With DD-PBE0, we obtain for Cl at an interstitial site in amorphous In-Ga-Zn oxide (In:Ga:Zn = 1:1:2 at. ratio) (at a site where it rests at charge -1 as a chloride ion, with Cl bonded to Zn at 2.25 Å, Zn at 2.37 Å, Zn at 2.55 Å, Fermi level at the conduction band minimum, against ½Cl2) (remark: a learned potential made the glass; not checked against measurements; one site in one model) an E^f (q = -1) of -1.14 eV.